Calculated properties

Calculations on Sr₂CaTi₂O₇ (space group I4mm) (+0.75% biaxial strain in the (100) plane) with PET-MAD-S 1.6 (machine-learned potential) yield an atomic volume of 12.7 Å^3/atom.
With PET-OMat-S+D3(BJ) (machine-learned potential), we obtain for ordered MoSe₁.₂₅Te₀.₇₅ (space group P3m1) (+1.2% biaxial strain in the (0001) plane) an atomic volume of 21.7 Å^3/atom.
With r2SCAN+rVV10, we obtain for yttrium zirconate pyrochlore (-1.6% biaxial strain in the (001) plane) an electron effective mass of 0.74 m₀.
With PBE+D3(BJ), we obtain for CsHgBr₃ (space group P6₃/mmc) (remark: doubtful: it includes the strain energy of another functional's geometry) a ΔE relative to Pm3̄m of -9.30 meV atom⁻¹.
Calculations on 3R-tungsten(IV) sulfide (space group R3m) (-1.2% biaxial strain in the (0001) plane) with PBE+D3(BJ) yield an electron effective mass of 0.49 m₀.
With PET-OMAD-S (machine-learned potential), we obtain for ordered GaP₀.₂₅As₀.₅Sb₀.₂₅ (space group Pmm2) a G_Hill of 35.66 GPa, a Hill-averaged Young's modulus of 89.79 GPa, a Poisson's ratio (Voigt–Reuss–Hill average) of 0.259, a Vickers hardness HV from an empirical formula of 5.385 GPa, a polycrystalline longitudinal sound velocity of 4.600 km s⁻¹ and a shear sound speed (polycrystalline) of 2.623 km s⁻¹.
With PBEsol, we obtain for Ta₂AlC MAX phase (space group P6₃/mmc) a density of states within about 0.2 eV of the Fermi energy of 0.340 states/eV per atom.
Calculations on Cr2MnPt3Ni2 (space group Cmmm) with PET-OMat-S (machine-learned potential) (remark: not the ground state) yield a G_Hill of 94.61 GPa, a Hill-averaged Young's modulus of 235.3 GPa, a Poisson's ratio (Voigt–Reuss–Hill average) of 0.244, a polycrystalline longitudinal sound velocity of 4.586 km s⁻¹, a shear sound speed (polycrystalline) of 2.670 km s⁻¹ and a Debye temperature derived from elastic moduli of 370.6 K.